DFT results

* (101) surface of α-cristobalite SiO2 with a single-silanol density of 4.9 nm⁻², Si atom (in C3H7Cl2Si; bonded to C and 2 Cl, and to O of the surface) of the adsorbed product of the step O-H* + Si(nPr)Cl3 → O-Si(nPr)Cl2* + HCl, surface coverage 0.61 nm⁻²: HSE06 ΔSCF on r2SCAN+rVV10 geometries (remark: its lab check passed, but had no case like this; the product may have lower forms) core-level Si 2p3/2 binding energy (from the vacuum level of the adsorbate-free surface, calibrated to one measured line) 108.57 eV, core-level Si 2p3/2 binding-energy shift (relative to the substrate's own line) -0.12 eV
* Si(100)-(2×1) with the dangling bond of every dimer atom saturated by one H, surface Si atom (bonded to H and 2 Si, and to Ga of the adsorbate; 0.1 Å above the adsorbate-free surface's top heavy atom) beside reacted GaCl3 (inserted into a surface Si-Si bond), surface coverage 0.85 nm⁻²: r2SCAN ΔSCF on r2SCAN+rVV10 geometries (remark: its lab check passed, but had no case like this; other products may be lower) core-level Si 2p3/2 binding energy (from the vacuum level of the adsorbate-free surface, calibrated to one measured line) 104.02 eV, core-level Si 2p3/2 binding-energy shift (relative to the substrate's own line) 0.17 eV, initial-state part of the Si 2p3/2 shift (relative to the substrate's own line) -0.12 eV, final-state (screening) part of the Si 2p3/2 shift (relative to the substrate's own line) 0.29 eV